Calculated properties

| Compound | Symmetry | Case | Theory | Remark | Highest phonon wavenumber at q = 0 (without LO–TO splitting) [1/cm] |
|---|---|---|---|---|---|
| ZrVNiSi3 | Amm2, orthorhombic | - | r²SCAN | without LO-TO splitting | 407 |
| BaTeSe2 | P4mm | - | PET-OMAD-S (machine-learned potential) | without LO-TO splitting | 134 |
| Zr2Sn2PtS10 | P-3m1 | - | r2SCAN+rVV10 | without LO-TO splitting | 366 |
| MnAl | Pm-3m | +2% biaxial strain in the (111) plane, other dimensions held | SevenNet-l3i5 (machine-learned potential) | without LO-TO splitting | 298 |
| BaSrAg2Sb2 | P-3m1 | - | r²SCAN | without LO-TO splitting | 149 |
| NaLuPo2 | R-3m | +1.6% uniaxial strain along [11-20] | r²SCAN | without LO-TO splitting | 147 |
| InAl3P3Sb | P3m1, trigonal | in the InAl3P3As lattice | r²SCAN | without LO-TO splitting | 488 |
| Cd2MgZn3Se6 | P1 | - | r²SCAN | without LO-TO splitting | 297 |